Computed values

compound  symmetry  system  method  remark  result
SiH(NMe2)3 adsorbed on dried amorphous SiO2, with strained, exposed Si and 1.4 free OH per nm²  -  coverage 0.69 per nm², reacted: split into SiC4H13N2 (on O) and C2H6N (on Si), 1 Si-N bond opened  RPBE-D3//r2SCAN+rVV10  the same calculation in r2SCAN+rVV10 missed its lab check; one small patch, and a learned potential made the glass; the surface is metastable, as it has a lower form; other products may be lower  reactive adsorption energy E_ads vs. gas-phase adsorbate (more negative = stronger binding) -3.39 eV
dissociation of aqueous [Ga(C6H5O2)(H2O)4]²⁺ into [Ga(C6H4O2)(H2O)4]⁺ and H⁺  -  ligand, in any protonation state: catecholate  ωB97M-V/SMD//B3LYP-D4 with no outer waters and a literature proton hydration energy  this method missed its lab check; the method's mean absolute error on like measurements is 4.1 log units  acidity constant pK_a at 25 °C -5.8; standard molar Gibbs energy of reaction at 25 °C -33.1 kJ mol⁻¹
reaction C2H4* → 2 CH2* on Al-terminated γ-TiAl(110)  -  -  optB88-vdW//rev-vdW-DF2  not checked against measurements  surface reaction energy ΔE, each adsorbate in its own cell -1.07 eV
reaction [ZrF5(H2O)]⁻ + F⁻ ⇌ [ZrF6]²⁻ + H2O in aqueous solution  -  -  ωB97M-V/SMD//B3LYP-D4 with 12 explicit outer waters  this method missed its lab check; the method's mean absolute error on like measurements is 1.8 log units  log K for binding at 25 °C 4.0; standard molar Gibbs energy of reaction at 25 °C -23.1 kJ mol⁻¹
otherwise Cl-covered Ge(001) with a (2×1) reconstruction  -  reaction SiHCl3(g) → SiHCl2* + Cl* (dissociative adsorption) at the two atoms of one dimer (bare Ge and bare Ge), 2.56 nm² cell  RPBE//r2SCAN+rVV10  r2SCAN+rVV10 missed its lab check on barriers  activation barrier relative to the adsorbed state 0.87 eV; ΔETS with reactants at infinite separation as reference 1.01 eV; Ea,rev 1.05 eV; overall barrier height, largest energy difference between any state and a later, higher one 1.01 eV
NH2 on CH2CHCHCH2/Ru(0001) at a precoverage of 2.0 CH2CHCHCH2/nm²  -  1.02 nm² cell  rev-vdW-DF2  -  minimum adsorbate–surface N–Ru distance 2.12 Å; longest nitrogen-hydrogen bond length in the adsorbate 1.03 Å
a-In–Ga–Zn–O with cation ratio In:Ga:Zn = 1:1:4  -  O atom (neighbours Ga at 1.82 Å (which has 4 O), Zn at 1.94 Å (4 O), Zn at 2.08 Å (5 O)), defect-free, quenched sample 1, 1 eV broadening, energy scale calibrated to ZnO's measured peak  r2SCAN with half a core hole  not checked against measurements; a learned potential made the glass  X-ray absorption cross-section σ at O K-edge peak 1 of 2 1.32 Mb; absolute height of the 2nd of 2 peaks in the oxygen K-edge absorption spectrum 0.55 Mb
electron-induced dipolar dissociation of gaseous SnF(OH) into F⁻ and Sn(OH)⁺  -  -  ωB97M-V//ωB97X-D3(BJ)  not checked against measurements  thermochemical threshold Eth(0 K) 8.66 eV
bare, unpassivated amorphous InGaZnO4  -  Ti atom (in C6H18N3Ti; bonded to 3 N, and to O of the surface) of reacted Ti(NMe2)4 (split into C6H18N3Ti (on O and Zn) and C2H6N (on Ga)), coverage 0.86 per nm²  PBEsol ΔSCF on r2SCAN+rVV10 geometries  its lab check passed, but had no case like this; one small patch, and a learned potential made the glass; its calibration, in a metal, may not carry over; other products may be lower; less sure, as electrons probably drifted into a level that the hole pulls down; less sure for a transition metal in a compound  Ti 2p3/2 BE (vs. E_vac of the adsorbate-free surface, one-point calibration to experiment) 462.31 eV
the gas-phase dissociation Hf(CH2tBu)Cl3 → HfCl3 + CH2tBu  -  -  PBE0-D3(BJ)//ωB97X-D3(BJ)  not checked against measurements  energy required to break the bond at T = 0 K 3.19 eV
Rh + Pt system (two neutral atoms in free space)  -  lowest electronic state found, classical scattering by the repulsive part of the potential, by centre-of-mass energy  scalar-relativistic PBE0  not checked against measurements  MTCS at 100 eV 5.07 Å²; MTCS at 300 eV 3.39 Å²; MTCS at 1000 eV 2.03 Å²; MTCS at 3000 eV 1.15 Å²
Ar + Sb system (two neutral atoms in free space)  -  lowest electronic state found, relative to the separate atoms  scalar-relativistic r2SCAN  not checked against measurements  E_int at R = 0.25 Å 9557.9 eV; E_int at R = 0.3 Å 6367.7 eV; E_int at R = 0.35 Å 4303.0 eV; E_int at R = 0.4 Å 3024.3 eV; E_int at R = 0.45 Å 2199.9 eV; E_int at R = 0.5 Å 1648.8 eV
gas-phase dissociation AlMe(hfac) → AlMe + hfac  -  hfac: hexafluoroacetylacetonato  PBE0-D3(BJ)//ωB97X-D3(BJ)  not checked against measurements  energy required to break the bond at T = 0 K 5.31 eV
4H-SiC  P63mc  O on C's site, 4H polytype, hexagonal (h) C site, charge +1, 1 unpaired electron, no free-carrier scattering, 1e20 defects/cm³, averaged over directions  r2SCAN + T-matrix and Boltzmann transport  this method missed its lab check on dopants that give free carriers; the defect's scattering is probably a little low; leaves out scattering by the defect's spin or reorientation  lattice thermal conductivity κL at 300 K for a boundary mean free path of 20 nm 24.6 W/(m·K); lattice thermal conductivity κL at 300 K for a boundary mean free path of 100 nm 51.8 W/(m·K); lattice thermal conductivity κL at 300 K for a boundary mean free path of 1000 nm 98.0 W/(m·K)
HZO  P-1  boron dopant on a zirconium site (B_Zr), an ordered alloy, with chemical potentials relative to the elements of 0 eV for B and 0 eV for Zr  r2SCAN with HSE06 band edges  not checked against measurements  charge-state +3 formation energy (EF at the VB maximum) 4.85 eV; charge-state +2 formation energy (EF at the VB maximum) 5.86 eV; charge-state +1 formation energy (EF at the VB maximum) 6.91 eV; charge-state -1 formation energy (EF at the VB maximum) 8.28 eV; defect formation energy E^f for a mid-gap Fermi level 5.59 eV
α-Al2O3(0001), hydroxylated, 15.3 bridging OH groups/nm²  -  reaction O-H* + Ta(NMe2)5 → O-Ta(NMe2)4* + HNMe2 (first ligand exchange), 1.37 nm² cell  RPBE//r2SCAN+rVV10  not checked against measurements; includes a rearrangement after desorption; other bonds change too  desorption energy of the gaseous product -1.51 eV
clean m-HfO2(-111)  -  N atom (bonded to 2 C and Hf, and to Hf of the surface; one of 2 alike) of intact adsorbed Hf(NEtMe)4, coverage 0.76 per nm²  HSE06 ΔSCF on r2SCAN+rVV10 geometries  not checked against measurements  N 1s BE shift with respect to N attached to 2 C and one Hf in gas-phase tetrakis(ethylmethylamino)hafnium 0.01 eV
aqueous cleavage of the Sn-O bond of Sn(OH)3-OSn(OH)3 (a cluster model of SnO2) by oxalic acid  -  3 further explicit waters, etchant at 1 mol/L, a path on which the metal first binds the new group  r2SCAN-D4/SMD//B3LYP-D4  this method missed its lab check; rough, as its top isn't a saddle; the metal has fewer neighbors than in many solids, so may react far more easily than its film; the metal may hold too few waters; ωB97M-V's barriers on metals are below measured ones; forms with a further bridge, which can be much lower, were left out  overall free-energy barrier ΔG‡ (25 °C, largest climb from the reactants or any earlier minimum) 57.1 kJ mol⁻¹; log₁₀(k_TST/s⁻¹) per bond (25 °C, [etchant] = 1 M) 2.8
CH3CH2OH* dissociation to CH3CH2O* + H* on F/Ir(111) with 11.6 F atoms/nm²  -  1.03 nm² cell  harmonic transition-state theory on optB88-vdW//rev-vdW-DF2  the same calculation in rev-vdW-DF2 missed its lab check on clean surfaces' barriers  log10 k_fwd (s⁻¹) at 200 °C -2.1; log10 k_fwd (s⁻¹) at 300 °C 0.6; log10 k_fwd (s⁻¹) at 400 °C 2.5; log10 of the backward rate constant in site⁻¹ s⁻¹ at 300 °C and unit coverages 5.7
gas-phase reaction Zn(C2H5)(acac) → ZnH(acac) + C2H4  -  acac: acetylacetonate  r2SCAN+rVV10//PBE0-D3(BJ)  the same calculation in ωB97M-V missed its lab check on main-group barriers  activation enthalpy at 298 K (one step) 181.6 kJ mol⁻¹
calcium disilicide  R-3m  -  PBEsol + defect scattering theory  not checked against measurements; this defect holds the excess only above a site fraction of about 1e-03 at 400 °C; may not be converged with the cell's size  ρ0 per at.% of excess Si, dilute limit, excess accommodated by off-center Si_Ca antisites 23.2 micro-ohm cm
θ-CuAl2(001) slab with Al termination and a CH3O adsorbate layer  -  1.46 nm² cell  r2SCAN+rVV10//rev-vdW-DF2  not checked against measurements; lies above a mixture of thinner and denser layers in rev-vdW-DF2  mean formation energy per adsorbate at 4.1 per nm², referenced to CH4(g), H2O(g) and H2(g) -0.39 eV; mean formation energy per adsorbate at 6.8 per nm², referenced to CH4(g), H2O(g) and H2(g) -0.36 eV
a-In–Ga–Zn–O with cation ratio In:Ga:Zn = 5:1:6  -  In atom (neighbours O at 2.08, 2.09, 2.18, 2.21 and 2.46 Å; nearest metal Zn at 2.99 Å; 2.4 Å from the defect) at an O vacancy (charge +1; the missing O was bonded to 4 In; nearest metals In at 1.7 Å, In at 2.2 Å, In at 2.3 Å, In at 2.4 Å and Zn at 3.7 Å)  LAK on r2SCAN geometries  a learned potential made the glass; it may ionize in a larger cell; this form is never the stable one in HSE06  s-orbital spin population in the atom's PAW sphere 0.014 electrons; l = 1 projected spin population in the atom's PAW augmentation sphere 0.001 electrons; d spin density integrated over the atom's PAW sphere 0.004 electrons
YMgZn  P-62m  r2SCAN structure  DFT-PBEsol  -  product of bulk resistivity and electron mean free path for current along a, with constant mean free path 30.4 ×10⁻¹⁶ Ω m²; resistivity–mean free path product for transport along c, constant-λ approximation 9.15 ×10⁻¹⁶ Ω m²; product of bulk resistivity and electron mean free path ρ0λ (constant λ, conductivity averaged over directions) 17.1 ×10⁻¹⁶ Ω m²